Calculated properties

At the r2SCAN level, Ag₃AlF₆ [C2/m, no. 12] shows a 44 component of the elastic stiffness tensor in Voigt notation of 5.0 GPa, a 55 component of the elastic stiffness tensor in Voigt notation of 31.2 GPa, a 66 component of the elastic stiffness tensor in Voigt notation of 18.4 GPa, a 15 component of the elastic stiffness tensor in Voigt notation of -22.9 GPa, a 25 component of the elastic stiffness tensor in Voigt notation of -10.3 GPa and a 35 component of the elastic stiffness tensor in Voigt notation of -15.4 GPa. In experiments on LaF3 (P-3c1), the refractive index is 1.6 (single crystal, at 1064 nm, in the basal plane) and the refractive index is 1.597 (at 589 nm, along c). According to r2SCAN shifted to the HSE06 gap, LaF3 [P63/mmc] has a n(E ⊥ c) at 589 nm of 1.59 and a real part of the refractive index for E ∥ c at 589 nm of 1.60. At the r2SCAN+rVV10 level, MgScInTe₃ [Cmcm, no. 63] shows a heat of formation of -0.9 eV/atom. According to r2SCAN, YGe2 [Cmcm] has a CIELAB lightness L* of 75, an a* coordinate in CIELAB color space of 4, a CIE 1976 b* coordinate of 3 and a CIELAB chroma C* of 5. At the r2SCAN+rVV10 level, C₆H₁₀N₄ [P2₁/c, no. 14] shows an E_above_hull of 173 meV atom⁻¹, a cohesive energy per atom of 4.51 eV/atom and a theoretical density of 1.47 g/cm3. At the r2SCAN level, Ba₄AlSi₃ [Pmm2, no. 25] shows a magnetic moment per atom of 0.1 μB per atom. At the r2SCAN level, LaMg₅Ir₂ [Immm, no. 71] shows a real part of the dielectric function at 633 nm of -6.6 and an imaginary permittivity ε″ at 633 nm of 14. According to r2SCAN, YMg₄Zn₂ [P4₂/mnm, no. 136] has an EFG V_zz (Y) of -1.01 ×10²¹ V/m², a η of the EFG at Y of 0.17, an EFG V_zz (Mg) of 0.65 ×10²¹ V/m², a η of the EFG at Mg of 0.07, a magnitude of C_Q(Mg) of 3.14 MHz and a maximum magnesium nuclear quadrupole resonance (NQR) frequency of 0.941 MHz.